{"compound": "CH3CH2CH2 on Al-terminated Ni2Al3(10-11)", "method": "rev-vdW-DF2", "net Bader charge on the adsorbate [e]": -0.76, "work function change on adsorption (one adsorbate per 1.21 nm²) [eV]": -0.04, "highest harmonic wavenumber of the adsorbate [cm-1]": 3000}
{"compound": "monoclinic ZrO2", "system": "Ti_Zr-N_O complex, charge +2, spin 1/2, on the O site with 3 Zr at a mean 2.09 Å, about C1 symmetry, nucleus: O with 3 Zr at 2.05 to 2.14 Å, 2.83 Å from the atom with the most spin", "method": "r2SCAN on HSE06 geometries", "quadrupole coupling eQVzz/h of ¹⁷O [MHz]": -0.72, "net spin on the atom (in its Voronoi cell) [electrons]": 0.017}
{"compound": "adsorbate-free Ir(111)", "system": "band of the skeletal bend at C bonded to Co, Ir and O (mixed with the Ir-C stretch of C bonded to Co, Ir and O; skeletal bend at Co bonded to six C and three Ir; the highest in wavenumber of 3 such; one mode per cell) at the reacting site after the step CoCp(CO)2 → Co(C5H5)(CO)* + CO*, 1.0 nm² cell", "method": "DFT (PBEsol)", "remark": "not checked against measurements; the product may have lower forms", "infrared intensity (per cell, field normal to the surface) [km/mol]": 8.7}
{"compound": "isolated Si adatom on single-layer MoSe2", "method": "r2SCAN+rVV10", "remark": "functionals disagree on its spin", "distance to the nearest Se atom (at the easiest hop's saddle) [Å]": 2.48, "height above the clean surface's outermost atom (at the easiest hop's saddle) [Å]": 1.92, "Bader charge (at the easiest hop's saddle) [e]": 0.51, "magnitude of its Hirshfeld spin moment (at the easiest hop's saddle) [μB]": 0.85}
{"compound": "zinc-blende GaAs", "space_group": "#216", "system": "W_Ga defect, charge 0, spin 1/2, about D2d symmetry, nucleus: As with 1 W at 2.45 Å and 3 Ga at 2.47 Å, 2.45 Å from the atom with the most spin, mean of 4 alike", "method": "r2SCAN on HSE06 geometries", "remark": "the ground state is unsure", "quadrupole coupling eQVzz/h of ⁷⁵As [MHz]": -70.6, "net spin on the atom (in its Voronoi cell) [electrons]": 0.001}
{"compound": "near-interface Si vacancy in SiO2/Si0.5Ge0.5(001) with the Si0.5Ge0.5 strained to match Si", "system": "4.9 Å into the Si0.5Ge0.5 from interface 1, at a site bonded to 2 Ge + 2 Si", "method": "r2SCAN meta-GGA", "remark": "one site in one model; shallow levels aren't counted; a nearby site is lower; a lower state of another sort isn't counted", "stable charge with the Fermi level at the VBM of Si0.5Ge0.5 [e]": -1, "stable charge with the Fermi level at the CBM of Si0.5Ge0.5 [e]": -2}
{"compound": "CoAl", "space_group": "Pm-3m", "system": "antisite disorder, long-range order parameter 0.91, where 1 is ordered and 0 random, begun with parallel moments", "method": "LDA on PBEsol geometries", "remark": "from only two cells; a cell was relaxed with other moments than it ended with", "density of states at the Fermi level [states/(eV atom)]": 0.63, "energy above the perfect crystal [eV/atom]": 0.091}
{"compound": "wurtzite GaN", "system": "Va_Ga-Cd_Ga complex, net spin 2 μB at charge 0 and 3 μB at charge -1, in a metastable form at charge 0", "method": "HISS", "remark": "the same atoms are lower as another defect; may be a broken-symmetry spin state; the spin is unsure; the carrier's state changes on the way, so the curve is extrapolated; the carrier changes its orbital on the way; such barriers missed their lab check, and real ones can be far lower", "Marcus capture barrier (electron capture at charge 0) [eV]": 1.23}